Calculated properties

With PBEsol, we obtain for a neutral vacant C site in tetragonal YNi2B2C in #139 (30-atom simulation cell) a DOS near EF (about ±0.4 eV) of 0.421 states/eV per atom.

Calculations on monoclinic Ba2CaMgPt4Ga4 in #12 with MACE-MPA-0 (machine-learned potential) yield a transverse wave speed cT in a polycrystalline solid of 1.693 km s⁻¹ and an elastic Debye temperature θD of 199.1 K.

With HSE06, we obtain for the (110) surface of MgScZr in I4mm (11.3 Å film) an E_vac − EF of 3.4 eV.

With AM05, we obtain for Ta2WCN2 in P1 a DOS near EF (about ±0.4 eV) of 0.161 states/eV per atom.

Calculations on triclinic Ru-Co-Ni-Cu compound RuCo3Ni2Cu2 in #2 with SevenNet-l3i5 (machine-learned potential) yield a volume per atom of 12 Å^3/atom.

With PBEsol, we obtain for an Ir-on-Si substitution in tetragonal HfSiO4 in #141 (1/8 substitution) a cell spin magnetic moment of 1 μB and a maximum local spin moment of 0.426 μB.

Calculations on monoclinic Sr6Se2TeS3 in #8 with r2SCAN yield a hole effective mass mh* harmonically averaged over directions of 0.559 mₑ and an alloy formation enthalpy from the P-3m1 parent compounds Sr3SeTe2 and Sr3SeS2 of 22.83 meV/atom.

Calculations on an Al-on-Ge substitution (next to 2 S and 4 Se) in a sheet of Sn2Ge2S3Se5 (1/4 substitution) with TASK (remark: doubtful) yield an E_vac − EF of 6.6 eV.

With PBEsol, we obtain for hexagonal Zr-Rh-Ni-Ga compound Zr3Rh2NiGa3 in #189 (remark: without LO-TO splitting) a highest phonon wavenumber at q = 0 (without LO–TO splitting) of 242 cm-1.

With r²SCAN+D4+SOC, we obtain for a neutral vacant Ag site (site 1 of 2) in orthorhombic Au-Ag-Al compound AuAg4Al in #65 (36-atom simulation cell) a DOS near EF (about ±0.4 eV) of 0.290 states/eV per atom.

Calculations on the (001) face of tetragonal zirconium silicide (Zr2Si) in #139 (7.6 Å thick) with LDA yield a calculated bandgap of 0.0 eV. In experiments on bulk Zr2Si (tetragonal, I4/mcm), the band gap is 0 eV (metallic, no gap).

Calculations on Cl substituting for Br in a sheet of CaOBr (1 in 8) with HISS (remark: doubtful) yield an electron affinity (EA) of 3.1 eV.